First-principles data

We ran r²SCAN+D3(BJ) on Au substituting for Ti in 1T-TiS2 (space group P-3m1) (1 in 9) and found that its substitutional energy is 5.98 eV.